{"compound": "Ti2In", "space_group": "Cmcm", "method": "optPBE-vdW", "electronic density of states near the Fermi level (within about 0.4 eV) [states/eV per atom]": 1.157}
{"compound": "YGaAl2", "space_group": "P4/mmm", "method": "WC", "electronic density of states near the Fermi level (within about 0.4 eV) [states/eV per atom]": 0.354}
{"compound": "GeSi8C", "space_group": "Imm2", "system": "Ge_i^×, 50-atom supercell", "method": "GGA-PBEsol", "electronic density of states near the Fermi level (within about 0.4 eV) [states/eV per atom]": 0.059}
{"compound": "Au6La", "space_group": "C2/c", "method": "r2SCAN+SOC", "electronic density of states near the Fermi level (within about 0.4 eV) [states/eV per atom]": 0.377}
{"compound": "GeSiC3", "space_group": "Imm2", "system": "Ga_C (next to 3 C), on 1 of 30 sublattice sites", "method": "HSEsol", "electronic density of states near the Fermi level (within about 0.4 eV) [states/eV per atom]": 0.068}
{"compound": "Ti4C3Bi", "space_group": "R-3m", "method": "HSEsol", "remark": "doubtful: the average over energy may be far from the value at the Fermi level itself, and can even change the other way", "electronic density of states near the Fermi level (within about 0.4 eV) [states/eV per atom]": 0.471}
{"compound": "HfTaCN", "space_group": "P3m1", "method": "r²SCAN", "electronic density of states near the Fermi level (within about 0.4 eV) [states/eV per atom]": 0.182}
{"compound": "MgTi5N6", "space_group": "C2/m", "system": "W substituting for Ti (site 3 of 3), 1 in 15", "method": "GGA-PBEsol", "electronic density of states near the Fermi level (within about 0.4 eV) [states/eV per atom]": 0.309}
{"compound": "GaIn3Zn4Zr8", "space_group": "Immm", "method": "SOGGA", "electronic density of states near the Fermi level (within about 0.4 eV) [states/eV per atom]": 0.734}
{"compound": "Pd3In", "space_group": "Pm-3m", "system": "Sb substituting for In, 1 in 8", "method": "HSE", "electronic density of states near the Fermi level (within about 0.4 eV) [states/eV per atom]": 0.491}
{"compound": "Pt4TiS3Se7", "space_group": "P3m1", "method": "DFT-LDA", "electronic density of states near the Fermi level (within about 0.4 eV) [states/eV per atom]": 0.276}
{"compound": "Mo2WTaC4", "space_group": "P3m1", "system": "P_C (next to 3 Ta and 3 W), on 1 of 16 sublattice sites", "method": "DFT-LDA", "electronic density of states near the Fermi level (within about 0.4 eV) [states/eV per atom]": 0.329}
{"compound": "Au2AgAl", "space_group": "P4/mmm", "system": "neutral Ag-on-Au antisite, 32-atom cell", "method": "r2SCAN+SOC", "electronic density of states near the Fermi level (within about 0.4 eV) [states/eV per atom]": 0.269}
{"compound": "PdPtNi2Ge2", "space_group": "P4mm", "system": "Au substituting for Pd, 1 in 4", "method": "TM", "electronic density of states near the Fermi level (within about 0.4 eV) [states/eV per atom]": 0.297}
{"compound": "InAu5", "space_group": "R32", "method": "OFR2", "electronic density of states near the Fermi level (within about 0.4 eV) [states/eV per atom]": 0.300}
{"compound": "BiRh4Sr2Sb3", "space_group": "C222", "method": "MS-B86bl", "electronic density of states near the Fermi level (within about 0.4 eV) [states/eV per atom]": 0.668}
{"compound": "AlPtMo5Ti", "space_group": "Pmm2", "system": "Pt_Ti^×, 32-atom supercell", "method": "r2SCAN+D3(BJ)-ATM", "electronic density of states near the Fermi level (within about 0.4 eV) [states/eV per atom]": 0.758}
{"compound": "6R-tantalum(IV) selenide", "method": "r2SCAN+D3(BJ)", "electronic density of states near the Fermi level (within about 0.4 eV) [states/eV per atom]": 0.533}
{"compound": "AlCu2Ca", "space_group": "P63/mmc", "method": "DFT-LDA", "remark": "doubtful", "electronic density of states near the Fermi level (within about 0.4 eV) [states/eV per atom]": 0.461}
{"compound": "GaPt9V2", "space_group": "P4/mmm", "system": "Ni_Pt (site 1 of 4), with 11.1% nickel", "method": "GGA-PBEsol", "electronic density of states near the Fermi level (within about 0.4 eV) [states/eV per atom]": 0.913, "spin polarisation of the electronic states near the Fermi level [%]": 46.99, "total magnetization of the cell [μ_B]": 1.737, "largest local magnetic moment (spin contribution) [μ_B]": 1.090}
{"compound": "VWMoRu", "space_group": "F-43m", "system": "Cr substituting for V, 1 in 8", "method": "r²SCAN", "remark": "doubtful: the cells may be in different spin or electronic states, so their differences needn't come from the stated change", "electronic density of states near the Fermi level (within about 0.4 eV) [states/eV per atom]": 0.845, "total magnetization of the cell [μ_B]": 5.654}
{"compound": "Zn3Hf3N", "space_group": "Fd-3m", "system": "Fe_Zn (6-fold site), on 1 of 12 sublattice sites", "method": "GGA-PBEsol", "electronic density of states near the Fermi level (within about 0.4 eV) [states/eV per atom]": 0.621, "spin polarisation of the electronic states near the Fermi level [%]": -8.16, "total magnetization of the cell [μ_B]": 0.489, "largest local magnetic moment (spin contribution) [μ_B]": 1.367}
{"compound": "Ru5Ta2W", "space_group": "Fmm2", "method": "r²SCAN", "electronic density of states near the Fermi level (within about 0.4 eV) [states/eV per atom]": 0.821, "highest phonon frequency at q = 0 for the cell used in the calculation [cm-1]": 248.5}
{"compound": "AlZn2PtY4", "space_group": "R-3m", "system": "Ga_Zn, on 1 of 8 sublattice sites", "method": "GGA-PBEsol", "electronic density of states near the Fermi level (within about 0.4 eV) [states/eV per atom]": 0.593}